PtSeTe (space group P-3m1, trigonal), sheet, 3 monolayers | DFT-r2SCAN | workfunction: 5.2 eV
Fe2Mo(10-10) surface (space group P6_3/mmc, hexagonal), 4.0 Å slab | PBEsol+SOC | workfunction: 4.5 eV
Ti2Si (space group I4/mcm), (100) surface, 12.2 Å film | DFT-HSE06 | workfunction: 2.8 eV
TaWMo2 (space group Immm), (010) surface, 4.5 Å film | DFT (LDA) | workfunction: 4.8 eV
U2RuC2(001) surface (space group I4/mmm, tetragonal), 18.5 Å slab | PBEsol+SOC | workfunction: 3.2 eV
CaScAu4, (110) film, ~10 Å thick, outermost Au replaced by Ag | DFT-PBEsol | workfunction: 3.6 eV
Nb5S4 (space group I4/m), (101) surface, 9.3 Å film | DFT-r2SCAN | workfunction: 3.7 eV
Ba2PdSn6(10-10) surface (space group P-3m1, trigonal), 5.9 Å slab | HSE12s | workfunction: 3.2 eV